Relaxed structures from a DFT study of these cases:
- an O vacancy with added H near the interface of amorphous HfO2 on amorphous Al2O3
- an O vacancy near the interface of amorphous HfO2 on amorphous Al2O3

They can include metastable forms and reference structures, such as a clean host or a free molecule. Learned potentials proposed many of the starting structures, and made any amorphous part.

A periodic cell (Al52HHf40O157, charge -1), relaxed in r2SCAN:
250
Lattice="11 0 0 0 11 0 0 0 23.3476" pbc="T T T"
Al 7.773 5.745 0.011
Al 3.311 7.184 0.028
O 0.758 4.537 0.157
Hf 0.04 6.571 0.273
Hf 1.191 9.527 0.344
O 2.412 0.188 0.526
Hf 4.703 2.312 0.451
O 9.674 3.087 0.511
O 3.761 5.476 0.53
O 7.104 7.271 0.637
Hf 8.167 1.85 0.815
Hf 4.503 10.02 0.99
Hf 8.045 8.964 1.117
O 1.739 7.63 1.165
O 10.02 8.223 1.166
O 4.418 7.848 1.341
O 8.598 10.99 1.468
O 7.469 4.977 1.605
O 0.996 1.96 1.684
O 6.3 9.857 1.816
Hf 5.347 5.846 1.88
O 4.383 1.153 2.003
O 5.052 3.775 1.963
O 10.17 5.635 2.022
Hf 0.057 3.78 2.171
O 0.835 9.892 2.338
O 7.008 1.758 2.558
O 3.392 9.942 2.65
Hf 2.338 0.748 2.774
O 1.624 4.432 3.064
Hf 2.86 7.996 3.076
Hf 10.616 8.396 3.166
O 8.416 9.048 3.193
O 3.864 6.275 3.311
Hf 8.412 5.25 3.359
Hf 7.355 10.924 3.414
O 9.533 3.458 3.537
O 6.591 6.459 3.513
Hf 5.29 2.645 3.663
O 1.121 7.226 3.699
O 3.473 1.86 4.134
O 9.384 6.96 4.192
O 7.089 3.943 4.363
O 8.984 0.577 4.453
O 1.263 0.848 4.464
O 4.513 4.238 4.635
Hf 2.603 5.136 4.636
O 6.325 9.722 4.717
Hf 7.444 7.928 4.781
O 3.183 8.524 4.95
O 10.72 9.173 4.998
O 6.464 1.5 5.056
Hf 8.398 2.496 5.108
Hf 10.754 0.121 5.512
O 1.893 3.491 5.575
Hf 5.689 5.53 5.734
O 7.714 6.03 5.808
O 5.732 7.564 5.886
O 4.193 0.245 6.004
O 1.276 6.025 6.042
Hf 4.617 9.26 6.018
Hf 2.65 1.62 6.133
O 10.005 4.999 6.075
Hf 10.499 7.142 6.063
O 10.255 2.058 6.244
O 8.548 8.571 6.295
O 3.764 5.915 6.441
O 1.419 0.019 6.842
O 4.399 2.796 7.027
O 8.032 3.15 6.952
Hf 0.588 4.082 7.019
Hf 5.659 1.183 7.139
O 7.718 0.779 7.304
O 0.883 8.207 7.296
O 9.91 10.556 7.416
Hf 8.412 5.064 7.51
O 6.235 4.981 7.606
Hf 2.493 6.956 7.644
Hf 7.926 9.802 7.696
O 5.853 10.085 7.691
O 1.643 2.442 7.823
O 3.618 8.71 7.804
O 9.681 6.802 7.851
Hf 9.332 1.698 8.161
O 10.055 3.763 8.428
O 1.5 5.302 8.395
Hf 0.628 9.933 8.36
O 3.793 0.719 8.543
Hf 4.946 3.912 8.773
O 6.007 2.157 8.962
O 0.037 0.9 9.343
O 7.94 8.635 9.277
O 4.141 5.815 9.375
Hf 4.239 9.911 9.382
Hf 2.237 1.642 9.582
O 8.366 5.445 9.562
H 5.415 8.261 9.621
O 3.182 3.483 9.743
Hf 9.421 7.245 9.841
O 2.107 10.305 9.777
O 2.221 7.301 9.919
O 10.95 8.679 9.907
O 8.71 2.266 9.993
Hf 2.152 5.209 10.283
O 5.959 10.654 10.372
O 0.779 3.758 10.539
Hf 9.605 4.018 10.535
O 5.751 3.842 10.775
Hf 5.928 1.67 10.933
Hf 4.498 7.082 10.894
O 10.576 6.002 10.998
Hf 7.637 9.724 11.028
Hf 10.071 0.761 11.195
O 3.955 1.356 11.175
O 3.702 8.915 11.212
Hf 1.506 8.904 11.337
O 1.395 1.437 11.523
O 8.573 7.921 11.573
O 8.018 0.575 11.862
O 6.211 6.523 11.922
O 3.205 5.942 12.02
O 10.177 2.63 12.072
O 8.293 4.442 12.082
Al 6.557 4.719 12.05
O 10.933 10.131 12.105
Al 0.89 3.102 12.192
Al 2.85 1.21 12.622
O 6.413 2.246 12.84
Al 10.765 6.249 12.752
O 1.127 7.442 12.817
Al 7.54 7.398 12.952
O 6.998 9.181 12.984
O 0.649 4.729 13.082
O 2.132 10.455 13.159
O 2.294 2.896 13.316
Al 8.094 1.446 13.437
O 9.114 6.342 13.583
Al 2.741 6.632 13.634
O 4.252 0.654 13.673
O 9.75 0.719 13.757
Al 0.318 10.714 13.85
O 6.604 4.696 13.86
Al 8.391 4.611 13.986
O 3.538 8.219 13.987
Al 3.561 10.034 14.241
Al 5.585 1.597 14.257
O 8.665 2.889 14.354
O 4.377 5.914 14.48
O 6.994 0.55 14.612
Al 1.537 4.081 14.638
Al 6.862 9.771 14.647
O 6.77 7.347 14.712
O 0.864 1.232 14.857
Al 10.235 2.141 14.933
Al 4.912 7.583 15.008
Al 5.403 4.67 15.129
O 1.944 5.843 15.062
O 10.849 9.668 15.209
O 5.191 9.524 15.265
O 5.206 2.879 15.422
O 10.862 3.832 15.364
O 8.234 9.217 15.634
O 8.428 5.244 15.815
O 3.041 10.796 15.768
Al 8.216 7.34 15.884
Al 2.195 1.354 16.013
O 2.413 3.206 15.967
O 9.989 7.109 16.213
Al 9.343 10.456 16.339
O 9.688 1.254 16.366
Al 10.252 5.205 16.433
Al 0.065 8.484 16.495
O 4.329 7.398 16.675
Al 2.259 6.271 16.797
O 5.863 4.942 16.888
Al 4.346 10.319 16.978
O 1.632 7.942 17.144
Al 5.507 2.438 17.168
O 5.268 0.768 17.277
Al 7.642 4.696 17.341
O 7.251 2.882 17.384
O 0.723 5.532 17.362
O 7.372 7.209 17.488
O 8.024 0.014 17.612
Al 8.527 1.69 17.58
O 10.356 9.723 17.631
O 2.473 1.565 17.73
Al 2.534 3.405 17.761
Al 5.629 7.661 17.811
O 9.592 4.399 17.944
O 3.195 5.201 17.873
O 5.546 9.383 18.022
O 2.972 10.089 18.199
O 4.403 3.197 18.414
Al 4.9 5.021 18.447
Al 2.124 8.677 18.682
Al 6.899 10.275 18.703
O 1.173 3.567 18.946
Al 0.162 5.072 19.035
O 7.628 5.163 19.08
Al 2.691 0.531 19.238
O 9.151 2.08 19.152
O 5.322 6.621 19.172
Al 10.696 10.397 19.239
Al 8.022 7.005 19.273
O 9.742 6.903 19.515
O 7.675 8.893 19.515
O 0.862 0.654 19.555
Al 8.826 3.871 19.596
O 0.687 9.008 19.677
O 3.066 7.946 19.947
O 1.13 6.279 19.965
O 6.71 0.463 20.084
Al 1.005 2.328 20.198
O 2.759 2.018 20.274
O 5.358 4.472 20.263
Al 3.983 3.241 20.382
O 9.455 10.8 20.403
Al 8.272 1.307 20.538
Al 0.017 7.579 20.471
O 3.783 10.675 20.537
O 10.275 4.259 20.555
Al 2.699 6.338 20.789
O 7.84 3.072 20.863
Al 5.733 6.122 20.984
O 7.271 7.013 20.998
O 2.989 4.558 21.124
Al 3.985 8.921 21.145
Al 7.257 8.747 21.223
Al 5.287 0.342 21.254
O 5.076 2.272 21.409
O 5.671 9.407 21.527
Al 6.389 3.52 21.648
O 4.332 6.995 21.72
O 0.492 2.441 21.912
O 0.066 8.113 22.181
Al 9.533 10.647 22.155
O 8.465 1.032 22.31
Al 10.382 3.897 22.365
O 6.403 5.129 22.407
O 1.943 6.377 22.43
O 8.383 9.328 22.456
O 9.438 5.562 22.735
O 3.125 8.993 22.782
Al 2.511 4.593 22.906
O 0.072 10.98 22.893
O 5.168 0.419 23.034
O 2.837 2.828 23.233
Al 1.355 1.583 23.291
O 6.625 2.754 23.295

A periodic cell (Al52HHf40O157, charge -1), relaxed in r2SCAN:
250
Lattice="11 0 0 0 11 0 0 0 23.3476" pbc="T T T"
Al 7.778 5.752 0.013
Al 3.315 7.191 0.034
O 0.763 4.545 0.162
Hf 0.045 6.582 0.273
Hf 1.195 9.536 0.349
Hf 4.709 2.321 0.45
O 2.417 0.197 0.527
O 9.679 3.094 0.513
O 3.767 5.483 0.534
O 7.101 7.275 0.64
Hf 8.176 1.85 0.814
Hf 4.505 10.024 0.989
Hf 8.046 8.969 1.115
O 1.741 7.639 1.173
O 10.021 8.23 1.164
O 4.423 7.854 1.346
O 8.604 10.988 1.461
O 7.475 4.989 1.61
O 1.002 1.973 1.685
O 6.303 9.865 1.813
Hf 5.36 5.853 1.882
O 4.395 1.158 2.003
O 5.062 3.777 1.962
O 10.178 5.655 2.029
Hf 0.066 3.794 2.17
O 0.827 9.91 2.34
O 7.028 1.763 2.566
O 3.39 9.945 2.648
Hf 2.346 0.754 2.772
O 1.63 4.439 3.07
Hf 2.876 8 3.091
Hf 10.622 8.403 3.159
O 8.419 9.05 3.196
O 3.879 6.276 3.318
Hf 8.416 5.272 3.366
Hf 7.352 10.916 3.416
O 9.537 3.476 3.531
O 6.602 6.475 3.52
Hf 5.301 2.634 3.659
O 1.13 7.25 3.707
O 3.497 1.834 4.144
O 9.399 6.976 4.207
O 8.997 0.581 4.43
O 7.088 3.947 4.353
O 1.273 0.857 4.454
O 4.523 4.224 4.625
Hf 2.629 5.127 4.64
O 6.318 9.711 4.704
Hf 7.471 7.945 4.815
O 3.21 8.519 4.966
O 10.698 9.171 5.002
O 6.482 1.488 5.057
Hf 8.402 2.496 5.064
Hf 10.762 0.119 5.485
O 1.925 3.477 5.575
Hf 5.707 5.526 5.703
O 7.744 6.02 5.782
O 5.755 7.547 5.886
O 4.215 0.218 6.028
O 1.294 6.028 6.027
Hf 4.653 9.238 6.04
Hf 2.677 1.602 6.141
O 10.037 5.012 6.09
Hf 10.524 7.14 6.064
O 10.273 2.073 6.206
O 3.786 5.891 6.437
O 8.504 8.597 6.379
O 1.432 0 6.818
O 8.06 3.139 6.921
O 4.405 2.771 7.017
Hf 0.626 4.065 7.011
Hf 5.673 1.157 7.165
O 7.734 0.754 7.347
O 0.896 8.217 7.275
O 9.923 10.597 7.379
Hf 8.429 5.056 7.487
O 6.263 4.971 7.569
Hf 2.489 6.949 7.633
O 5.912 10.052 7.714
O 1.639 2.405 7.827
O 3.696 8.639 7.836
Hf 7.981 9.809 7.844
O 9.672 6.819 7.854
Hf 9.371 1.733 8.098
Hf 0.63 9.948 8.344
O 10.079 3.748 8.418
O 1.583 5.238 8.354
O 3.815 0.694 8.554
Hf 4.964 3.93 8.746
O 6.016 2.189 8.941
H 7.686 8.324 9.185
O 10.979 0.87 9.348
O 4.21 5.874 9.39
Hf 4.252 9.857 9.418
O 8.372 5.41 9.539
Hf 2.302 1.64 9.591
O 3.204 3.506 9.704
O 8.68 10.427 9.719
Hf 9.419 7.209 9.846
O 2.05 7.255 9.823
O 2.097 10.284 9.763
O 8.67 2.242 9.93
O 10.894 8.674 9.862
Hf 2.203 5.235 10.278
O 5.826 10.783 10.347
Hf 9.596 3.982 10.528
O 0.773 3.835 10.567
O 5.769 3.869 10.75
Hf 5.958 1.721 10.921
Hf 4.697 7.063 10.908
O 10.501 6.013 11.019
Hf 7.296 9.559 11.011
Hf 9.92 0.655 11.133
O 3.968 1.454 11.189
O 3.625 8.799 11.153
Hf 1.482 8.83 11.265
O 1.444 1.452 11.487
O 8.422 7.873 11.462
O 7.879 0.571 11.836
O 10.173 2.507 11.977
O 3.223 6.004 11.989
O 6.247 6.389 12.015
O 8.319 4.386 12.113
Al 6.563 4.568 12.142
O 10.927 10.126 12.059
Al 0.87 3.066 12.167
Al 2.858 1.23 12.609
O 6.393 2.365 12.849
Al 10.75 6.229 12.766
O 1.108 7.417 12.804
Al 7.525 7.332 12.969
O 6.94 9.126 12.999
O 0.552 4.678 13.099
O 2.127 10.481 13.167
O 2.268 2.907 13.317
Al 8.084 1.439 13.415
O 4.267 0.656 13.649
O 9.09 6.365 13.572
Al 2.751 6.646 13.613
O 9.719 0.682 13.74
Al 0.316 10.707 13.811
O 6.642 4.68 13.946
Al 8.421 4.601 14.022
O 3.537 8.231 13.994
Al 5.571 1.633 14.239
Al 3.549 10.051 14.239
O 8.685 2.868 14.338
O 4.381 5.912 14.477
O 6.963 0.559 14.57
Al 1.51 4.076 14.631
Al 6.845 9.778 14.65
O 6.766 7.336 14.741
O 0.846 1.23 14.847
Al 10.231 2.124 14.935
O 1.939 5.841 15.035
Al 4.908 7.585 15.013
Al 5.398 4.674 15.162
O 10.854 9.667 15.189
O 5.186 9.528 15.28
O 5.187 2.873 15.449
O 10.849 3.82 15.393
O 8.229 9.228 15.62
O 8.455 5.238 15.832
O 3.06 10.832 15.766
Al 8.216 7.354 15.895
Al 2.179 1.366 16.007
O 2.397 3.211 15.963
O 9.992 7.117 16.21
Al 9.349 10.455 16.328
O 9.685 1.249 16.367
Al 10.263 5.208 16.451
Al 0.076 8.489 16.481
O 4.315 7.381 16.675
Al 2.279 6.276 16.777
O 5.87 4.949 16.906
Al 4.346 10.327 16.983
O 1.641 7.946 17.132
Al 5.513 2.426 17.188
O 5.298 0.752 17.339
O 7.258 2.884 17.383
Al 7.647 4.702 17.35
O 0.74 5.541 17.361
O 7.372 7.211 17.493
O 8.024 0.01 17.608
Al 8.528 1.685 17.584
O 10.366 9.727 17.618
O 2.48 1.571 17.725
Al 2.535 3.409 17.756
Al 5.622 7.651 17.809
O 3.203 5.195 17.86
O 9.612 4.414 17.967
O 5.531 9.369 18.019
O 2.965 10.094 18.192
O 4.407 3.195 18.423
Al 4.901 5.017 18.458
Al 2.125 8.677 18.676
Al 6.872 10.292 18.689
O 1.183 3.57 18.949
Al 0.175 5.072 19.036
O 7.634 5.168 19.087
Al 2.691 0.536 19.235
O 9.155 2.083 19.152
O 5.318 6.62 19.177
Al 10.697 10.4 19.231
Al 8.018 7.019 19.277
O 0.861 0.66 19.548
O 9.735 6.929 19.525
O 7.656 8.908 19.508
Al 8.835 3.878 19.604
O 0.69 9.014 19.671
O 3.066 7.951 19.946
O 1.128 6.286 19.969
O 6.709 0.47 20.087
Al 1.008 2.331 20.201
O 2.76 2.018 20.279
O 5.36 4.474 20.27
Al 3.982 3.243 20.388
O 9.459 10.8 20.4
Al 8.275 1.308 20.538
Al 0.018 7.591 20.472
O 3.785 10.678 20.531
O 10.285 4.264 20.562
Al 2.699 6.346 20.793
O 7.845 3.074 20.864
Al 5.734 6.128 20.988
O 7.267 7.026 20.999
O 2.989 4.565 21.126
Al 3.985 8.925 21.145
Al 7.254 8.761 21.217
Al 5.287 0.346 21.256
O 5.078 2.278 21.415
O 5.668 9.415 21.534
Al 6.394 3.524 21.65
O 4.332 7.001 21.722
O 0.497 2.447 21.915
O 0.075 8.125 22.183
Al 9.539 10.647 22.152
O 8.475 1.035 22.308
Al 10.388 3.903 22.369
O 6.411 5.133 22.409
O 1.947 6.384 22.436
O 8.383 9.331 22.454
O 9.443 5.57 22.739
O 3.128 8.999 22.785
Al 2.517 4.601 22.91
O 0.078 10.985 22.891
O 5.168 0.425 23.035
O 2.842 2.837 23.235
Al 1.361 1.591 23.293
O 6.634 2.756 23.296

A periodic cell (Al52HHf40O157, charge -1), relaxed in r2SCAN:
250
Lattice="11 0 0 0 11 0 0 0 23.3476" pbc="T T T"
Al 7.773 5.735 0.026
Al 3.313 7.181 0.045
O 0.754 4.535 0.16
Hf 0.039 6.57 0.281
Hf 4.703 2.302 0.447
Hf 1.19 9.528 0.352
O 2.409 0.187 0.526
O 9.671 3.083 0.513
O 3.763 5.473 0.544
O 7.093 7.261 0.646
Hf 8.17 1.836 0.813
Hf 4.5 10.014 1.002
Hf 8.037 8.957 1.116
O 1.728 7.632 1.193
O 10.009 8.218 1.17
O 4.416 7.842 1.36
O 8.6 10.975 1.461
O 7.469 4.981 1.626
O 0.994 1.963 1.686
O 6.298 9.852 1.824
Hf 5.359 5.841 1.89
O 4.387 1.136 1.999
O 5.056 3.759 1.961
O 10.171 5.641 2.035
Hf 0.054 3.783 2.171
O 0.81 9.917 2.338
O 7.016 1.742 2.56
O 3.372 9.93 2.655
Hf 2.334 0.743 2.774
O 1.625 4.439 3.059
Hf 2.87 7.987 3.113
Hf 10.611 8.417 3.163
O 8.419 9.046 3.203
O 3.873 6.264 3.33
Hf 8.417 5.262 3.389
Hf 7.355 10.907 3.424
O 9.533 3.461 3.537
O 6.588 6.46 3.533
Hf 5.306 2.617 3.653
O 1.114 7.262 3.746
O 3.501 1.817 4.144
O 9.403 6.977 4.207
O 9.001 0.575 4.436
O 7.083 3.926 4.358
O 1.274 0.845 4.462
O 4.524 4.205 4.619
Hf 2.631 5.089 4.636
O 6.317 9.702 4.714
Hf 7.483 7.938 4.831
O 3.23 8.511 4.985
O 10.694 9.166 5.017
O 6.489 1.475 5.061
Hf 8.413 2.486 5.089
Hf 10.757 0.119 5.505
O 1.902 3.454 5.558
Hf 5.721 5.511 5.681
O 7.753 5.991 5.751
O 5.761 7.532 5.904
O 10.046 4.99 6.046
O 1.329 5.995 6.042
Hf 10.589 7.127 6.037
O 4.23 0.217 6.051
Hf 2.677 1.593 6.135
Hf 4.675 9.235 6.051
O 10.265 2.055 6.24
O 8.484 8.57 6.402
O 3.802 5.848 6.453
O 1.455 10.998 6.824
O 8.049 3.134 6.935
O 4.41 2.774 7.004
Hf 0.609 4.061 7.009
Hf 5.704 1.168 7.154
O 0.963 8.193 7.286
O 7.733 0.757 7.369
O 9.954 10.558 7.379
Hf 8.442 5.056 7.473
O 6.267 4.971 7.561
Hf 2.555 6.913 7.663
O 1.665 2.433 7.812
O 9.726 6.794 7.815
O 5.897 10.075 7.755
O 3.726 8.634 7.877
Hf 7.995 9.775 7.878
Hf 9.345 1.698 8.156
Hf 0.648 9.921 8.332
O 10.067 3.763 8.408
O 1.502 5.29 8.394
O 3.793 0.726 8.585
Hf 4.925 3.943 8.695
O 5.988 2.21 8.954
O 0.071 0.931 9.316
O 4.14 5.875 9.311
Hf 4.252 9.94 9.391
O 8.361 5.453 9.516
Hf 2.204 1.654 9.603
O 3.171 3.516 9.703
O 8.796 10.674 9.66
Hf 9.397 7.259 9.779
O 2.104 10.303 9.769
O 2.194 7.274 9.939
O 10.95 8.664 9.876
O 8.69 2.3 9.961
H 5.766 8.401 9.983
Hf 2.129 5.197 10.289
O 5.842 10.778 10.434
Hf 9.574 4.03 10.519
O 0.756 3.756 10.551
O 5.681 3.898 10.769
Hf 5.782 1.765 10.929
Hf 4.49 7.073 10.882
O 10.532 6.022 10.995
Hf 7.481 9.693 10.956
Hf 10.045 0.731 11.147
O 3.835 1.452 11.196
O 3.678 8.898 11.176
Hf 1.485 8.877 11.31
O 8.427 7.904 11.437
O 1.322 1.418 11.547
O 8.089 0.469 11.881
O 6.162 6.491 11.948
O 10.124 2.587 12.04
O 3.22 5.935 12.015
O 8.265 4.448 12.068
Al 6.525 4.715 12.055
O 10.914 10.112 12.084
Al 0.826 3.089 12.203
Al 2.78 1.211 12.654
Al 10.735 6.253 12.744
O 6.426 2.21 12.804
O 1.119 7.423 12.808
Al 7.493 7.387 12.914
O 6.915 9.137 12.953
O 0.579 4.715 13.09
O 2.115 10.449 13.168
O 2.242 2.904 13.318
Al 8.113 1.405 13.413
O 9.067 6.375 13.55
O 4.236 0.656 13.649
Al 2.733 6.623 13.629
O 9.758 0.699 13.796
Al 0.308 10.695 13.843
O 6.582 4.655 13.862
Al 8.37 4.595 13.975
O 3.53 8.21 13.977
Al 5.588 1.576 14.234
Al 3.557 10.03 14.238
O 8.665 2.87 14.332
O 4.359 5.895 14.482
O 6.988 0.524 14.585
Al 1.513 4.075 14.643
Al 6.845 9.743 14.616
O 6.748 7.331 14.707
O 0.869 1.22 14.86
Al 10.229 2.123 14.947
Al 4.901 7.568 15.001
Al 5.381 4.646 15.131
O 1.926 5.835 15.054
O 10.85 9.646 15.203
O 5.179 9.516 15.261
O 5.202 2.845 15.418
O 10.853 3.813 15.382
O 8.228 9.203 15.601
O 8.425 5.228 15.797
O 3.053 10.805 15.767
Al 8.207 7.327 15.858
Al 2.192 1.352 16.018
O 2.409 3.205 15.967
O 9.981 7.093 16.201
Al 9.334 10.442 16.322
O 9.691 1.242 16.381
Al 10.247 5.197 16.436
Al 0.057 8.468 16.494
O 4.311 7.379 16.668
Al 2.26 6.265 16.793
O 5.853 4.924 16.882
Al 4.343 10.31 16.98
O 1.626 7.933 17.146
Al 5.505 2.419 17.171
O 5.278 0.747 17.32
Al 7.635 4.689 17.331
O 7.248 2.871 17.377
O 0.72 5.527 17.364
O 7.367 7.191 17.471
O 8.012 -0.001 17.597
Al 8.518 1.674 17.58
O 10.342 9.709 17.623
O 2.474 1.562 17.733
Al 2.529 3.401 17.764
Al 5.621 7.64 17.798
O 9.584 4.397 17.943
O 3.191 5.19 17.874
O 5.532 9.359 18.013
O 2.962 10.081 18.197
O 4.403 3.187 18.417
Al 4.897 5.006 18.45
Al 2.117 8.669 18.684
Al 6.875 10.273 18.687
O 1.167 3.561 18.949
Al 0.155 5.066 19.038
O 7.616 5.152 19.073
Al 2.685 0.523 19.24
O 9.143 2.069 19.151
O 5.316 6.61 19.168
Al 10.686 10.388 19.23
Al 8.013 6.999 19.262
O 9.733 6.899 19.514
O 7.661 8.889 19.5
O 0.854 0.645 19.551
Al 8.815 3.862 19.592
O 0.677 9 19.674
O 1.119 6.27 19.98
O 3.056 7.939 19.954
O 6.702 0.453 20.083
Al 0.998 2.319 20.199
O 2.752 2.011 20.278
O 5.349 4.465 20.272
Al 3.974 3.235 20.391
O 9.449 10.787 20.4
Al 8.265 1.295 20.536
Al 0.006 7.574 20.473
O 3.774 10.666 20.54
O 10.262 4.253 20.555
Al 2.691 6.334 20.802
O 7.83 3.06 20.858
Al 5.73 6.117 20.986
O 7.265 7.01 20.988
O 2.981 4.554 21.135
Al 7.253 8.744 21.209
Al 3.979 8.911 21.151
Al 5.282 0.329 21.255
O 5.069 2.266 21.419
O 5.666 9.399 21.522
Al 6.385 3.514 21.651
O 4.329 6.989 21.725
O 0.488 2.438 21.913
O 0.063 8.108 22.185
Al 9.53 10.634 22.152
O 8.466 1.023 22.307
Al 10.378 3.895 22.365
O 6.408 5.123 22.411
O 1.944 6.378 22.448
O 8.374 9.317 22.454
O 9.436 5.559 22.744
O 3.126 8.985 22.795
Al 2.511 4.591 22.918
O 0.07 10.971 22.889
O 5.167 0.405 23.035
O 2.836 2.825 23.24
Al 1.353 1.583 23.293
O 6.628 2.745 23.297
